Computed values

1. Ti2TaMoC3 (#1): DFT (LDA) (remark: doubtful: it includes the strain energy of another functional's geometry) total energy with respect to the P-1 configuration with 80% unlike-atom pairs -4.199 meV per atom